PBEsol run on MoSi2-type Au2Al finished: E_f = -0.36 eV/atom [measured: Au2Al (phase not stated): formation enthalpy = -25 kcal/mol (298 K)]
r2SCAN run on ZrO2 (zirconium oxide) (P4_2/nmc) (remark: doubtful: it includes the strain energy of another functional's geometry) finished: E_f = -3.77 eV/atom [measured: ZrO2 (monoclinic, P21/c): formation enthalpy = -1100.6 kJ/mol, or -3.8023 eV/atom (298 K)]
LDA run on NbPt2 (Immm) (remark: doubtful: it includes the strain energy of another functional's geometry) finished: E_f = -0.75 eV/atom
PBEsol run on TaB (tantalum boride) (Cmcm) finished: E_f = -0.87 eV/atom
r2SCAN run on Lu3ScOs8 intermetallic (P3m1) finished: E_f = -0.43 eV/atom
r2SCAN+rVV10 run on ordered WS0.75Te1.25 (Pm) (remark: doubtful: it includes the strain energy of another functional's geometry) finished: E_f = -0.32 eV/atom
PET-OMAD-S (machine-learned potential) run on ordered Mg0.3Cd0.5Hg0.2S0.2Se0.8 (Pm) finished: E_f = -0.70 eV/atom
PBE run on Cs3Sn2PbBr9 (cesium tin lead bromide) (P-3m1) finished: E_f = -1.35 eV/atom